DFT results

[PBE0-D3(BJ)] gaseous Al(acac)3, acac: acetylacetonato: magnitude of the dipole moment = 0.29 D, E(HOMO) = -6.42 eV, computed HOMO–LUMO gap = 5.24 eV, zero-point vibrational correction = 897.3 kJ/mol, standard molar entropy at 298 K = 687 J/(mol K), harmonic wavenumber of the strongest infrared band = 1664 cm⁻¹
[ωB97M-V without VV10//ωB97X-D3(BJ)] gaseous SeEt2, name: diethylselenium: magnitude of the dipole moment = 1.55 D
[scalar-relativistic r2SCAN] an isolated pair of neutral F and Sc atoms, lowest electronic state found, positive if the Sc end is positive: μ at 0.125 Å separation = 4.95 D, μ at 0.15 Å separation = 4.71 D, μ at 0.2 Å separation = 4.28 D, μ at 0.25 Å separation = 3.36 D, μ at 0.3 Å separation = 1.44 D, μ at 0.35 Å separation = -0.68 D
[scalar-relativistic r2SCAN] isolated system of one neutral neon atom and one neutral magnesium atom, lowest state found, a positive value means Mg is the positive end of the dipole: μ at 0.35 Å separation = -2.08 D, μ at 0.4 Å separation = -2.37 D, μ at 0.45 Å separation = -2.53 D, μ at 0.5 Å separation = -2.60 D, μ at 0.6 Å separation = -2.65 D, μ at 0.7 Å separation = 0.62 D
[PBE0-D3(BJ)] gaseous Co(iPr-amd)2, iPr-amd: N,N'-diisopropylacetamidinato: magnitude of the dipole moment = 0.09 D, E(HOMO) = -5.37 eV, computed HOMO–LUMO gap = 5.04 eV, zero-point vibrational correction = 1279.2 kJ/mol, standard molar entropy at 298 K = 772 J/(mol K), harmonic wavenumber of the strongest infrared band = 1573 cm⁻¹
[scalar-relativistic r2SCAN] isolated system of one neutral argon atom and one neutral strontium atom, lowest state found, a positive value means Sr is the positive end of the dipole: μ at 0.6 Å separation = 1.31 D, μ at 0.7 Å separation = 1.27 D, μ at 0.8 Å separation = 0.94 D, μ at 0.9 Å separation = 0.75 D, μ at 1 Å separation = 0.95 D, μ at 1.1 Å separation = 0.90 D
[ωB97M-V without VV10//ωB97X-D3(BJ)] gaseous W(iPr)Cl5, name: pentachloro(isopropyl)tungsten: magnitude of the dipole moment = 3.14 D
[ωB97M-V without VV10//ωB97X-D3(BJ)] gaseous SiCl(NH2), name: amidochlorosilicon: magnitude of the dipole moment = 2.60 D